Calculated properties

Within GGA-PBE, ordered Ga0.5Al0.5N (P3m1) (P3m1 order with 33% unlike pairs) (remark: doubtful: it includes the strain energy of another functional's geometry) is found to have an energy relative to the P3m1 ordering with 17% unlike pairs of 0.444 meV atom⁻¹.